{"compound": "zinc-blende Si0.5Ge0.5", "space_group": "F-43m", "system": "complex of a H interstitial defect and a missing Si atom, alloy with ordered site occupancy", "method": "HSE", "(2−/3−) level relative to the valence band maximum [eV]": 1.08, "(2−/3−) level's depth below the conduction band minimum [eV]": 0.01}
{"compound": "ScTiSbO6", "space_group": "P-31c", "system": "O vacancy", "method": "r2SCAN with HSE06 band edges", "remark": "further charges may be stable", "(2+/0) level relative to the valence band maximum [eV]": 2.40, "(2+/0) level's depth below the conduction band minimum [eV]": 2.03}
{"compound": "tetragonal BeS5Zn4", "space_group": "I-4m2", "system": "missing Be atom", "method": "HSE", "(2+/0) level relative to the valence band maximum [eV]": 0.56, "(2+/0) level's depth below the conduction band minimum [eV]": 3.20, "(0/−) level relative to the valence band maximum [eV]": 0.66, "(0/−) level's depth below the conduction band minimum [eV]": 3.10, "(−/2−) level relative to the valence band maximum [eV]": 0.95, "(−/2−) level's depth below the conduction band minimum [eV]": 2.81}
{"compound": "BaGeTeO6", "space_group": "P312", "system": "interstitial O", "method": "HSE", "(2+/+) level relative to the valence band maximum [eV]": 0.78, "(2+/+) level's depth below the conduction band minimum [eV]": 4.24, "(+/0) level relative to the valence band maximum [eV]": 1.84, "(+/0) level's depth below the conduction band minimum [eV]": 3.18, "(0/−) level relative to the valence band maximum [eV]": 3.78, "(0/−) level's depth below the conduction band minimum [eV]": 1.24}
{"compound": "triclinic O8P2SnSrZn", "space_group": "P-1", "system": "Al-for-Zn substitution", "method": "r2SCAN with HSE06 band edges", "(+/0) level relative to the valence band maximum [eV]": 2.96, "(+/0) level's depth below the conduction band minimum [eV]": 1.57}
{"compound": "tetragonal CuGeInSe4", "space_group": "I-4", "system": "missing Cu atom", "method": "r2SCAN+rVV10 with HSE06 band edges", "(0/−) level relative to the valence band maximum [eV]": 0.07, "(0/−) level's depth below the conduction band minimum [eV]": 1.67}
{"compound": "alpha-PbO2-type O2Ti", "system": "C-for-O substitution", "method": "r2SCAN with HSE06 band edges", "remark": "further charges may be stable", "(4+/2−) level relative to the valence band maximum [eV]": 2.86, "(4+/2−) level's depth below the conduction band minimum [eV]": 1.33}
{"compound": "tetragonal Al2CaTe4", "space_group": "P4/nbm", "system": "H interstitial defect", "method": "HSE", "(+/−) level relative to the valence band maximum [eV]": 1.26, "(+/−) level's depth below the conduction band minimum [eV]": 0.72}
{"compound": "t-Se", "system": "substitutional F impurity", "method": "HSE", "(+/0) level relative to the valence band maximum [eV]": 0.37, "(+/0) level's depth below the conduction band minimum [eV]": 1.20, "(0/−) level relative to the valence band maximum [eV]": 0.96, "(0/−) level's depth below the conduction band minimum [eV]": 0.61}
{"compound": "Mg2Si2AsP3", "space_group": "C2", "system": "Al on Mg's site", "method": "r2SCAN with HSE06 band edges", "(+/0) level relative to the valence band maximum [eV]": 1.89, "(+/0) level's depth below the conduction band minimum [eV]": 0.05}
{"compound": "spinel Er2MgSe4", "system": "Zr-for-Er substitution", "method": "DD-RSH-CAM", "remark": "further charges may be stable; 4f levels left out", "(+/0) level relative to the valence band maximum [eV]": 2.17, "(+/0) level's depth below the conduction band minimum [eV]": 0.46}
{"compound": "monoclinic SSeSi", "space_group": "C2/m", "system": "P-for-Si substitution", "method": "HSE", "(+/0) level relative to the valence band maximum [eV]": 1.70, "(+/0) level's depth below the conduction band minimum [eV]": 1.44, "(0/−) level relative to the valence band maximum [eV]": 1.99, "(0/−) level's depth below the conduction band minimum [eV]": 1.15}
{"compound": "orthorhombic AsPRu", "space_group": "Pmn21", "system": "missing Ru atom", "method": "r2SCAN with HSE06 band edges", "remark": "further charges may be stable", "(0/−) level relative to the valence band maximum [eV]": 0.76, "(0/−) level's depth below the conduction band minimum [eV]": 0.24}
{"compound": "beta-N4Si3", "system": "complex of a C-for-N substitution and a C-for-N substitution", "method": "r²SCAN", "(0/2−) level relative to the valence band maximum [eV]": 2.68}
{"compound": "rhombohedral InS6Sc3", "space_group": "R3", "system": "Mg-for-In substitution", "method": "HSE", "(+/−) level relative to the valence band maximum [eV]": 0.49, "(+/−) level's depth below the conduction band minimum [eV]": 1.91}
{"compound": "monoclinic Er3NdS6", "space_group": "P21/m", "system": "Zr-for-Nd substitution", "method": "r2SCAN with HSE06 band edges", "remark": "further charges may be stable; 4f levels left out", "(+/0) level relative to the valence band maximum [eV]": 1.47, "(+/0) level's depth below the conduction band minimum [eV]": 0.34}